| crystal | space group | case | method | S (900 K, doping 1e+18 cm⁻³) [μV K⁻¹] | S (900 K, doping 1e+19 cm⁻³) [μV K⁻¹] | S (900 K, doping 1e+20 cm⁻³) [μV K⁻¹] | S (900 K, doping 1e+21 cm⁻³) [μV K⁻¹] |
|---|---|---|---|---|---|---|---|
| Ca3(BO3)As | P63/mmc | holes | r²SCAN with spin–orbit coupling | 847 | 648 | 451 | 255 |